DFT results

Compound & Symmetry & Case & Theory & Remark & E$_{surf}$ [J/m^2] \\
\hline
triclinic Ca$_{15}$Ti$_{15}$Tc$_{2}$O$_{48}$ (011) & P1, No. 1 & - & DFT-r2SCAN & - & 1.3 \\
monoclinic MgZnAlO$_{2}$(BO$_{3}$) & P2/m, No. 10 & (110)-oriented surface & DFT-r2SCAN & may be polar & 2.0 \\
trigonal BaZr$_{5}$P$_{6}$ (10$\bar{1}$1) & P$\bar{3}$m1, No. 164 & - & DFT-r2SCAN & perhaps lowered by a distortion & 1.1 \\
CaMgCd2Te4 & I-4 & (103) surface & DFT-r2SCAN & - & 0.4 \\
NiPtSi2 & Pmn21 & (120) surface, no spin & DFT-r2SCAN & - & 1.5 \\
GaGe2Bi & I-42d & (001) surface & r²SCAN+rVV10 & - & 0.7 \\
hexagonal PdAl$_{3}$ (10$\bar{1}$1) & P6$_{3}$/mmc, No. 194 & - & DFT-PBEsol & perhaps lowered by a distortion & 0.6 \\
orthorhombic Sr$_{5}$NiPd$_{3}$Zn (010) & Cmc2$_{1}$, No. 36 & non-spin-polarized & DFT-r2SCAN & - & 0.4 \\
rhombohedral CeHf$_{6}$N$_{9}$ (0001) & R$\bar{3}$, No. 148 & - & DFT-PBEsol & - & 0.9 \\
tetragonal niobium(III) oxide (110) & P4/mmm, No. 123 & - & DFT-r2SCAN & - & 0.8 \\
monoclinic Mg$_{13}$Al$_{2}$O$_{16}$ (10$\bar{1}$) & C2/m, No. 12 & - & DFT-r2SCAN & - & 1.0 \\
trigonal Zr$_{10}$Te$_{11}$ (0001) & P3m1, No. 156 & - & DFT-r2SCAN & - & 0.1 \\
cubic Ti$_{2}$IrBe (110) & Fm$\bar{3}$m, No. 225 & - & DFT-r2SCAN & - & 1.8 \\
orthorhombic TiNb$_{3}$Re$_{2}$B$_{4}$ (012) & Pmm2, No. 25 & - & DFT-r2SCAN & - & 3.0 \\
orthorhombic Sc$_{2}$Zr$_{3}$In$_{10}$Pb$_{5}$ (001) & F222, No. 22 & - & DFT-r2SCAN & - & 0.7 \\
Heusler Co$_{2}$TiSi (331) & - & - & DFT-r2SCAN & - & 2.7 \\
trigonal BaIr$_{2}$P$_{2}$ (20$\bar{2}$1) & P3$_{2}$21, No. 154 & - & DFT-r2SCAN & may be polar & 1.1 \\
tetragonal Ni$_{4}$PtB$_{3}$ (112) & I4/mcm, No. 140 & non-spin-polarized & DFT-r2SCAN & - & 1.6 \\
tetragonal Hf$_{5}$Au$_{10}$Zn$_{3}$In$_{2}$ (118) & I4/mmm, No. 139 & - & DFT-r2SCAN & perhaps lowered by a distortion & 1.4 \\
rhombohedral Mg$_{3}$Se$_{2}$I$_{2}$ (0001) & R$\bar{3}$m, No. 166 & - & DFT-r2SCAN & - & 0.0 \\
orthorhombic ScHfSi$_{2}$ (100) & Amm2, No. 38 & - & DFT-r2SCAN & - & 1.7 \\
Be3N2 & P63/mmc & (10-10) surface & DFT-r2SCAN & - & 1.6 \\
triclinic Pd$_{19}$Ga$_{2}$Te$_{30}$Br$_{6}$ (001) & P$\bar{1}$, No. 2 & - & r²SCAN+rVV10 & - & 0.1 \\
tetragonal MgCdS$_{2}$ (100) & P$\bar{4}$m2, No. 115 & - & DFT-r2SCAN & - & 0.6 \\